formula, space group, system, method, remark, surface energy γ [J/m2]
SrPdRuGe2(100) slab, "I-4m2, #119", 8.4 Å slab, PET-MAD-S 1.6 (machine-learned potential), -, 1.3
RhPt2Pd8, C2/m, "(110) surface, 11.2 Å film", PBEsol, -, 2.2
α-quartz GeO2, P3121, "(10-11) surface, 3.4 Å film", r2SCAN, -, 1.2
CaZnIn(10-10) slab, "P-62m, #189", 12.6 Å slab, PBEsol, -, 0.8
Pd2Al(100) slab, "Pnma, #62", 5.4 Å slab, PET-OMat-S (machine-learned potential), -, 1.5
V3Mo(110) slab, "Cmcm, #63", 4.9 Å slab, HSE06, doubtful: it includes the strain energy of another functional's geometry, 2.9
V4Ru4Ir5(100) slab, "I4/m, #87", 9.7 Å slab, HSE12s, doubtful: it includes the strain energy of another functional's geometry, 3.5
HfZr2TiN2(010) slab, "Amm2, #38", 15.2 Å slab, PBEsol, -, 2.4
Rb2PoCl6(101) slab, "I4/m, #87", 17.9 Å slab, BEEF-vdW, doubtful: it includes the strain energy of another functional's geometry, 0.1
TaIrNiZn, I-4m2, "(100) surface, 7.8 Å film", r2SCAN, -, 2.6
MgNi2Al(110) slab, "P4/mmm, #123", 8.1 Å slab, HSE06, doubtful: it includes the strain energy of another functional's geometry, 1.5
V5Cr4Zn, P4/mmm, "(101) surface, 11.4 Å film", r2SCAN, -, 3.1
MnFe7(100) slab, "Cmmm, #65", 6.9 Å slab, r2SCAN, -, 2.1
RhGa4(001) slab, "P-42_1c, #114", 9.7 Å slab, SevenNet-0 (machine-learned potential), -, 0.9
Lu2Au2In(100) slab, "P4/mbm, #127", 3.9 Å slab, HSE06, doubtful: it includes the strain energy of another functional's geometry, 1.2
Zr2Mo3Si4(010) slab, "P2_1/c, #14", 6.7 Å slab, AM05, doubtful: it includes the strain energy of another functional's geometry, 2.6
RhPt3In(001) slab, "Cmcm, #63", 5.9 Å slab, r2SCAN, -, 1.8
FeCo2Al8(001) slab, "Immm, #71", 15.9 Å slab, PBEsol, not the ground state, 1.9
antifluorite dilithium oxide(311) slab, -, 18.0 Å slab, MACE-MPA-0 (machine-learned potential), -, 1.4
K2HOBr(100) slab, "P2_1/m, #11", 6.3 Å slab, WC, doubtful: it includes the strain energy of another functional's geometry, 0.2
TiCu2(010) slab, "Cmcm, #63", 6.8 Å slab, LDA, doubtful: it includes the strain energy of another functional's geometry, 2.0
AgAlSe2, P42/m, "(101) surface, 17.2 Å film", HSEsol, doubtful: it includes the strain energy of another functional's geometry, 0.3
CeAgAs2(100) slab, "P4/nmm, #129", 4.0 Å slab, PBEsol+SOC, -, 1.2
Ir2Si(110) slab, "Fm-3m, #225", 11.9 Å slab, HSE06, doubtful: it includes the strain energy of another functional's geometry, 2.2